{"compound": "Li3Ni2RuO6", "space_group": "No. 12", "method": "r2SCAN+U shifted to the HSE06 gap", "index of refraction at 589 nm for light polarized perpendicular to the ab-plane": 2.42, "refractive index along the b axis at 589 nm": 3.25, "n_a(589 nm)": 3.41}
{"compound": "Zr4IrCu3", "space_group": "R-3m", "method": "r2SCAN", "mean atomic volume [A^3/atom]": 17}
{"compound": "Ca2NiIrN2", "space_group": "No. 136", "method": "r2SCAN", "mean atomic volume [A^3/atom]": 16}
{"compound": "Hf4MnCu", "space_group": "No. 123", "method": "r2SCAN", "absorption cross section per unit volume of a small sphere in water from 400 to 700 nm [μm²/μm³]": 15, "absorption cross section per unit volume of a small sphere in water from 700 to 1350 nm [μm²/μm³]": 5.2}